Simulation summary

When Ca2VO4 [Cmce, no. 64] (kelvin: 600) is calculated with PBEsol+DMFT on the frontier bands at 600 K, paramagnetic, the paramagnetic gap from DMFT on the frontier bands is 1.2 eV, the persistent local magnetic moment along one axis in the paramagnetic state (frontier-band DMFT) is 1 μ_B and the z component of the instantaneous local moment in frontier-band DMFT is 1 μ_B.